With LC-ωPBE-D3(BJ)/SMD//B3LYP-D4 with no outer waters, we obtain for the aqueous conversion of [Cu(C4H4O4)(H2O)]⁻ (distorted T-shaped, singlet, ligand bound by 2 carboxyl O) to [Cu(C4H5O4)(OH)]⁻ (linear, singlet, ligand bound by 1 carboxyl O, protonated at carboxyl O) (balanced by liquid water; ligand, in any protonation state: succinate) (remark: not checked against measurements) a change in standard Gibbs free energy at 25 °C of 2.0 kJ/mol.

Calculations on the aqueous equilibrium [Cd(C2H7NO)(H2O)4]²⁺ + H2O ⇌ [Cd(C2H7NO)(OH)(H2O)4]⁺ + H⁺ (ligand, in any protonation state: ethanolamine) with ωB97M-V/SMD//B3LYP-D4 with no outer waters and a literature proton hydration energy (remark: this method missed its lab check; the method's mean absolute error on like measurements is 4.1 log units) yield a dissociation constant (pKa, 25 °C) of 10.8 and a Δ_rG° at 25 °C of 61.8 kJ/mol.

With PBEsol, we obtain for the cadmium telluride CdTe (space group F-43m) (in tension along [211], other stresses relaxed) (remark: not checked against measurements) an engineering tensile strain at peak stress of 20 %.

Calculations on the Sn_C–Be_C center in cubic diamond (C) (charge -1, spin 1/2, about C3v symmetry, nucleus: C with 4 C at 1.54 Å, 3.95 Å from the atom with the most spin) with HSE06 yield a ¹³C isotropic hyperfine parameter a_iso of 12.1 MHz, a dipolar ¹³C hyperfine coupling constant T (A∥ = a_iso + 2T) of 0.19 MHz, a Voronoi spin population of the atom of 0.003 electrons, a net s-electron spin within the atom's projector augmented-wave sphere of 0.002 electrons and a p-projected spin magnetization within the atom's PAW sphere of 0.001 electrons.

Calculations on an Al atom (bonded to 5 O at 1.79 to 1.86 Å; 2.4 Å from the defect's centre; 0.8 Å into the amorphous Al2O3 from the interface) at an O vacancy (charge +2; at the interface) in a stack of o-Hf0.5Zr0.5O2(100) on a-Al2O3 with PBEsol ΔSCF on HSE06 geometries (remark: atoms' shifts narrowly missed their lab check; one small model of the interface; the alloy is an ordered stand-in; the frozen core made Al's shifts 12% off in test molecules) yield an Al 2p CLS vs. the same atom with the defect absent of 0.58 eV, an Al 2p binding-energy shift excluding final-state screening, vs. the same atom with no defect of 0.55 eV and a final-state contribution to the Al 2p core-level shift relative to the same atom without the defect of 0.03 eV.

With r2SCAN ΔSCF on r2SCAN+rVV10 geometries, we obtain for an F atom (bonded to Si; one of 2 alike) of intact adsorbed SiF2 on bare Cu(111) (coverage 1.14 per nm²) (remark: not checked against measurements) a F 1s binding energy shift relative to F bonded to Si in gas-phase SiF2 (work function of the adsorbate-free surface added) of -2.85 eV, a F 1s BE shift, initial-state part (adsorbate-free surface WF added, reference: F bonded to Si in gas-phase SiF2) of -0.06 eV and an electronic relaxation part of the work-function-corrected fluorine 1s XPS shift vs. F attached to Si in SiF2 vapour (Φ of the adsorbate-free surface added) of -2.79 eV.

Calculations on an O atom (neighbours In at 2.14 Å (which has 5 O), In at 2.18 Å (6 O), In at 2.18 Å (6 O), In at 2.37 Å (6 O); 3.35 Å from the defect) at an O vacancy (charge +2; the missing O was bonded to 2 In and 1 Zn; nearest metals Zn at 2.1 Å, In at 2.5 Å, In at 2.5 Å, Zn at 2.6 Å and In at 3.4 Å) in amorphous InZnO_x (In/Zn = 5/1) with r2SCAN (remark: not checked against measurements; a learned potential made the glass; without the cell's charged background, about 0.2 eV higher per unit of positive charge; with the core hole its sign may differ) yield an O 1s binding energy shift in the initial-state approximation, relative to the O mean in the pristine film of -0.08 eV and a defect-induced initial-state shift in the O 1s binding energy of the same atom of 0.42 eV.

Calculations on the reaction H2S(g) → S(surface) + H2(g) on initially bare ZrN(100), after adsorbing 4.8 S per nm² (0.84 nm² cell) with RPBE//r2SCAN+rVV10 (remark: not checked against measurements; a rebuilt layer, which a real surface needn't reach) yield a mean reaction energy between zero coverage and this coverage of -1.07 eV.

Calculations on CH3CH2I* → CH3CHI* + H* on Mo(110) already carrying 10.7 × 10¹⁴ O adatoms/cm² (1.12 nm² cell) with harmonic transition-state theory on rev-vdW-DF2 (remark: this method missed its lab check on clean surfaces' barriers; the layer has a lower arrangement that the search missed; the layer rearranges into a higher form than its reference, and a lower one may exist; further bonds break past the saddle) yield a decadic logarithm of the forward rate coefficient in s⁻¹ at 200 °C of 1.3, a decadic logarithm of the forward rate coefficient in s⁻¹ at 300 °C of 3.2 and a decadic logarithm of the forward rate coefficient in s⁻¹ at 400 °C of 4.6.

Calculations on an O atom (bonded to 3 Ga; 3.51 Å from the defect) at interstitial H (charge +1; as a hydroxyl; nearest metals Ga at 2.4 Å, Ga at 2.5 Å, Ga at 2.6 Å, Ga at 3.0 Å and Ga at 3.4 Å) in amorphous InGaO_x (In/Ga = 1/5) with LAK on r2SCAN geometries (remark: such values missed their lab check; a learned potential made the glass) yield a ¹⁷O NMR quadrupolar coupling parameter C_Q of 4.35 MHz.

Calculations on Sr,Nb-codoped polar orthorhombic ZrO2 (Pca2₁) with 3.12% Sr and 6.25% Nb on the cation sites (stress-free, one quasi-random Zr29Nb2SrO64 cell, single domain, axis 1 the long one and 3 along the polarization as counted from fluorite) with HSE06 (remark: not checked against measurements) yield a stiffness tensor element c44 of 85 GPa, a stiffness tensor element c55 of 76 GPa and a stiffness tensor element c66 of 115 GPa.

Calculations on the titanium nitride TiN (space group Fm-3m) (in shear on (111) along [11-2], other stresses relaxed) with r2SCAN (remark: past the first instability in r2SCAN) yield a strain perpendicular to the slip plane at a shear strain of 17.5% of 2.9 %, a strain perpendicular to the slip plane at a shear strain of 21% of 4.0 %, a strain perpendicular to the slip plane at a shear strain of 24.5% of 5.3 %, a strain perpendicular to the slip plane at a shear strain of 28% of 6.6 %, a strain perpendicular to the slip plane at a shear strain of 31.5% of 8.2 % and a strain perpendicular to the slip plane at a shear strain of 35% of 9.8 %.